1. Ga2Zr3Ta [Fmm2]: SCAN (remark: doubtful: it includes the strain energy of another functional's geometry) formation energy -0.48 eV/atom
2. ordered Ba0.75Ca0.25Se [P4/mmm]: r²SCAN+D3(BJ)-ATM formation energy -2.33 eV/atom
3. Al2RhRu2Nb [P4mm]: WC formation energy -0.65 eV/atom
4. Co3VTe4 [P-43m]: r²SCAN formation energy 0.01 eV/atom
5. Li5Cd4 [P-3m1]: AM05 (remark: doubtful: it includes the strain energy of another functional's geometry) formation energy -0.23 eV/atom
6. Al2Ga2N3P [Pmm2]: LDA (remark: doubtful: it includes the strain energy of another functional's geometry) formation energy -0.84 eV/atom
7. CaMgAsO4F [C2/c]: r²SCAN formation energy -2.73 eV/atom
8. Au3Pd3Nb2Mg4 [I4/mmm]: LDA (remark: doubtful: it includes the strain energy of another functional's geometry) formation energy -0.50 eV/atom
9. ScKS2 [R-3m]: HSE06 formation energy -1.94 eV/atom
10. ordered Ga0.5Al0.5P [P2/m]: r²SCAN formation energy -0.39 eV/atom
11. AlZnSbTe [R3m]: OFR2 formation energy -0.35 eV/atom
12. Ag2MgSiS3Se [Cm]: LDA formation energy -0.65 eV/atom